Q: What does r2SCAN+D3(BJ) give for Ta3NbC2Se4 in Cm?
A: The formation energy is -0.93 eV/atom.

Q: What does DFT (PBEsol) give for In4AlSb5 in Imm2?
A: The elastic Debye temperature is 207.3 K.